With HISS, we obtain for VPd3 [No. 221] (remark: not the ground state) an electronic density of states near the Fermi level (within about 0.2 eV) of 0.463 states/eV per atom, a spin polarisation near the Fermi level of -52.76 % and a maximum site-projected spin moment of 2.583 μ_B.